DFT results

the H interstitial near the amorphous Al₂O₃/bixbyite In₂O₃(001) interface (2.6 Å on the In₂O₃ (bixbyite) side of interface 2, bonded to 1 oxygen at charge +1 but to 1 indium at charge -1) was studied in DFT-HSE06 (remark: one site in one model; this method missed its lab check), where its effective correlation energy U (charge 0) equals -3.25 eV.
Within HISS, near-interface O vacancy in HfSiO₄/Si(001) (2.7 Å into the amorphous HfSiO₄ film, measured from interface 1 (top (001) surface of Si in contact with HfSiO₄), mixed-coordination site (2 Hf, 1 Si)) (remark: one site in one model; includes a wider rearrangement of the stack; not converged with the cell's size; a lower structure may be missing; the same calculation in HSE06 missed its lab check) is found to have an effective correlation energy U (charge +1) of -0.50 eV.
a Si vacancy near the interface of nitrided SiO2 on Si(110) (2.7 Å into the Si from interface 1, at a site bonded to 4 Si) was studied in DFT-HSE06 (remark: one site in one model; a nearby site is lower; a lower state of another sort isn't counted; the defect moves or rebonds away from this site; includes a wider rearrangement of the stack; its rebonding leaves an atom further out short of a bond; not converged with the cell's size; this method missed its lab check), where its effective correlation energy U (charge +1) equals 0.42 eV and its effective correlation energy U (charge 0) equals 0.98 eV.
Within HISS, H_i near the SiO₂/Si-strained Si₀.₇₅Ge₀.₂₅(110) interface (on the a-SiO₂ side, 0.4 Å from interface 1, bonds to Si: 1 at charge +1, 1 at charge -1) (remark: one site in one model; its rebonding leaves an atom further out short of a bond; the same calculation in HSE06 missed its lab check) is found to have an effective correlation energy U (charge 0) of -1.07 eV.